Computed values

- suspended 18-cation-layer-thick TiO2 membrane cut parallel to the (110) plane of anatase (I41/amd), bare: r2SCAN+rVV10 (remark: not checked against measurements; these methods wrongly put other TiO2 phases below rutile) formation energy from the bulk rutile polymorph (P42/mnm) 264.0 meV per cation, ΔE_bulk of the parent crystal vs. rutile (P42/mnm) -4.3 meV per cation